{"compound": "Sn₃Se₃S", "system": "neutral Sn monovacancy (VSn) (next to 1 S and 3 Se) in a sheet, 28-atom supercell", "method": "PBEsol", "remark": "doubtful", "valence band maximum below the vacuum level [eV]": 4.9}
{"compound": "bismuth selenobromide (BiSeBr)", "system": "neutral Bi on the Br site (BiBr) in a sheet, 36-atom supercell", "method": "HSE06", "remark": "doubtful", "valence band maximum below the vacuum level [eV]": 6.0}
{"compound": "Cs₂SnCl₃Br", "space_group": "I4mm, #107", "system": "(1 0 0) surface plane, 11.0 Å thick film", "method": "HSE06", "valence band maximum below the vacuum level [eV]": 5.2}
{"compound": "TeSe₂", "space_group": "C2/m, #12", "system": "sheet, 1L", "method": "r²SCAN+rVV10", "valence band maximum below the vacuum level [eV]": 5.5}
{"compound": "InGa3N2As2", "space_group": "R3m", "system": "(11-20) surface, 3.6 Å film", "method": "r²SCAN", "valence band maximum below the vacuum level [eV]": 5.6}
{"compound": "Al5AsSb4", "space_group": "Imm2", "system": "(100) surface, 8.6 Å film", "method": "PBEsol", "valence band maximum below the vacuum level [eV]": 5.0}
{"compound": "CdHg2S3", "space_group": "Cc", "system": "(010) surface, 18.6 Å film", "method": "HISS+SOC", "valence band maximum below the vacuum level [eV]": 6.5}
{"compound": "LiAlH4", "space_group": "I41/a", "system": "(001) surface, 10.4 Å film", "method": "PBEsol", "valence band maximum below the vacuum level [eV]": 6.4}
{"compound": "yttrium aluminum oxide (YAl₃O₆)", "space_group": "C2/c, #15", "system": "(0 0 1) surface plane, 10.2 Å thick film", "method": "HSE06", "valence band maximum below the vacuum level [eV]": 7.2}
{"compound": "yttrium scandium nitride (YSc₄N₅)", "space_group": "C2/m, #12", "system": "(1 0 0) surface plane, 13.9 Å thick film", "method": "r²SCAN", "valence band maximum below the vacuum level [eV]": 3.9}
{"compound": "LiGaSi₂O₆ clinopyroxene", "space_group": "C2/c, #15", "system": "(0 0 1) surface plane, 9.9 Å thick film", "method": "HSE06", "valence band maximum below the vacuum level [eV]": 7.4}
{"compound": "NbOBr2", "space_group": "P-1", "system": "sheet, 1 layer", "method": "HSE12s", "valence band maximum below the vacuum level [eV]": 6.5}
{"compound": "KLi2Sb", "system": "(010) film, about 14 Å thick (on the ordered crystal's own axes), with Na for the outermost Li", "method": "PBEsol", "valence band maximum below the vacuum level [eV]": 2.0}
{"compound": "Te2Se", "space_group": "R3m", "system": "sheet, 1 layer", "method": "HSE06+D3(BJ)", "remark": "doubtful", "valence band maximum below the vacuum level [eV]": 6.0}
{"compound": "lead metastannate (PbSnO₃)", "space_group": "R3̄c, #167", "system": "(112̄0) surface plane, 8.7 Å thick film", "method": "r²SCAN", "valence band maximum below the vacuum level [eV]": 5.8}
{"compound": "BaBiS2F", "space_group": "P4/nmm", "system": "(100) surface, 10.5 Å film", "method": "LDA", "valence band maximum below the vacuum level [eV]": 4.7}